half-monolayer (2×1) phase of O in triply coordinated sites on Mo(110), surface Mo atom (bonded to 2 O, H and 10 Mo; 1.1 Å below the adsorbate-free surface's top heavy atom) beside reacted SiHMe3 (split into C3H9Si (on O) and H (on Mo)), coverage 0.89 per nm² by r2SCAN+rVV10 (remark: other products may be lower) → shortest Mo-O bond distance 2.04 Å, maximum Mo–O bond length 2.06 Å, Mo–H bond length 2.06 Å, minimum Mo–Mo bond length 2.65 Å, longest Mo–Mo bond length 3.20 Å
bare TiN(100) surface, Mo atom (in MoO2; bonded to 2 O, and to N of the surface) of the adsorbed product of the step MoO2Cl* → MoO2* + Cl* (earlier: MoO2Cl2 dissociates at its bond to Cl), coverage 0.86 per nm² by r2SCAN+rVV10 (remark: the product may have lower forms) → shortest Mo-O bond distance 1.84 Å, maximum Mo–O bond length 1.85 Å, d(Mo–N_surf) 1.90 Å, z − z(top heavy atom of the adsorbate-free surface) 1.8 Å
OH- and H-passivated Ge(100)-2×1 (one of each per dimer, OH lining one side of the row and H the other), Mo atom (in ClMoO2; bonded to 2 O and Cl, and to 2 O of the surface) of the adsorbed product of the step O-H* + MoO2Cl2 → O-MoO2Cl* + HCl, coverage 0.78 per nm² by r2SCAN+rVV10 (remark: the product may have lower forms) → shortest Mo-O bond distance 1.69 Å, maximum Mo–O bond length 1.70 Å, Mo–Cl bond length 2.30 Å, length of the shortest bond from molybdenum to surface oxygen 1.85 Å, longest adsorbate–surface Mo–O bond 2.58 Å, z − z(top heavy atom of the adsorbate-free surface) 0.7 Å
bare GaN(10-10) surface, Mo atom (in ClMoO2; bonded to 2 O and Cl, and to 2 N and Ga of the surface) of the adsorbed product of the step MoO2Cl2 → MoO2Cl* + Cl*, coverage 1.01 per nm² by r2SCAN+rVV10 (remark: the product may have lower forms) → shortest Mo-O bond distance 1.66 Å, maximum Mo–O bond length 1.78 Å, Mo–Cl bond length 2.53 Å, length of the shortest bond from molybdenum to surface nitrogen 1.97 Å, longest adsorbate–surface Mo–N bond 2.31 Å, d(Mo–Ga_surf) 2.62 Å